{"compound": "initially bare Si(100), with buckled dimers (p(2×2)), after adsorbing 3.4 I per nm²", "system": "reaction HI(g) → I(surface) + 1/2 H2(g), 1.18 nm² cell", "method": "rev-vdW-DF2//r²SCAN+rVV10", "remark": "r2SCAN+rVV10 missed its lab check on metals", "ΔEr averaged over coverage from 0 to this value [eV]": -1.86}
{"compound": "α-quartz SiO2(10-10) with 7.6 vicinal silanols per nm², after adsorbing 4.6 HCl per nm²", "system": "reaction HCl(g) → HCl(surface, split or whole), 1.31 nm² surface cell", "method": "HSE06//r²SCAN+rVV10", "remark": "not checked against measurements", "ΔEr averaged over coverage from 0 to this value [eV]": -0.21, "mean energy change of the reaction on going from 3.1 nm⁻² to this coverage [eV]": -0.22}
{"compound": "I/Ir(100) with 13.6 I atoms nm⁻² adsorbed on the originally clean surface", "system": "reaction 1/2 I2(g) → I(surface), 1.18 nm² surface cell", "method": "rev-vdW-DF2//r²SCAN+rVV10", "remark": "r2SCAN+rVV10 missed its lab check; a rebuilt layer, which a real surface needn't reach", "ΔEr averaged over coverage from 0 to this value [eV]": -1.09, "mean energy change of the reaction on going from 10.2 nm⁻² to this coverage [eV]": -0.31}
{"compound": "H-terminated 4H-SiC(000-1) (one H per top C) with 9.2 H per nm² replaced by Br", "system": "reaction H(surface) + 1/2 Br2(g) → Br(surface) + 1/2 H2(g), 0.98 nm² surface cell", "method": "rev-vdW-DF2//r²SCAN+rVV10", "remark": "r2SCAN+rVV10 missed its lab check on metals; a rebuilt layer, which a real surface needn't reach; on the hexagonally stacked one of this polytype's two terraces", "ΔEr averaged over coverage from 0 to this value [eV]": 0.70}
{"compound": "S/Ag(111) with 6.9 S atoms nm⁻² adsorbed on the originally clean surface", "system": "reaction 1/2 S2(g) → S(surface), 0.86 nm² surface cell", "method": "r²SCAN+rVV10", "remark": "this method missed its lab check; a rebuilt layer, which a real surface needn't reach", "ΔEr averaged over coverage from 0 to this value [eV]": -1.34, "mean energy change of the reaction on going from 4.6 nm⁻² to this coverage [eV]": -1.24}
{"compound": "initially clean ZrN(100) after adsorption of 28.6 H atoms per nm²", "system": "reaction H(g) → H(surface), 0.84 nm² surface cell", "method": "rev-vdW-DF2//r²SCAN+rVV10", "remark": "not checked against measurements; a rebuilt layer, which a real surface needn't reach", "ΔEr averaged over coverage from 0 to this value [eV]": -2.45}
{"compound": "S adsorbed on clean Ge(100)-p(2×2) with tilted dimers, 6.3 atoms/nm²", "system": "reaction 1/2 S2(g) → S(surface), 1.28 nm² surface cell", "method": "rev-vdW-DF2//r²SCAN+rVV10", "remark": "r2SCAN+rVV10 missed its lab check on metals; a rebuilt layer, which a real surface needn't reach", "ΔEr averaged over coverage from 0 to this value [eV]": -1.71, "mean energy change of the reaction on going from 3.1 nm⁻² to this coverage [eV]": -1.77}